Calculated properties

Crystal & Symmetry & Theory & Result \\
\hline
Eu3OsO7 & Cmcm & r²SCAN & number of electrons in occupied 2p states per O atom 4.8; centroid of the occupied O 2p PDOS (E$_F$ = 0) -3.43 eV \\
tetragonal TcRh$_6$Sn & P4/mmm, No. 123 & r²SCAN & number of electrons in occupied 4d states per Tc atom 5.9; centroid of the occupied Tc 4d PDOS (E$_F$ = 0) -3.29 eV; number of electrons in occupied 4d states per Rh atom 8.2; centroid of the occupied Rh 4d PDOS (E$_F$ = 0) -3.02 eV; number of electrons in occupied 5s states per Sn atom 1.3; centroid of the occupied Sn 5s PDOS (E$_F$ = 0) -8.43 eV \\
tetragonal Sc$_3$Rh$_2$Au & P4/mmm, No. 123 & r²SCAN & orbital-resolved DOS at E$_F$ for Sc 3d (eV⁻¹ per Sc atom) 0.42; orbital-resolved DOS at E$_F$ for Rh 4d (eV⁻¹ per Rh atom) 0.23; orbital-resolved DOS at E$_F$ for Au 5d (eV⁻¹ per Au atom) 0.096 \\
C12H8N2O6U & Cc & r2SCAN+rVV10 & shear elastic modulus 7.6 GPa; tensile modulus 19.7 GPa; Poisson's ratio σ 0.30; mass per unit volume 2.80 g cm⁻³; bulk modulus 14.8 GPa; universal elastic anisotropy index 2.1 \\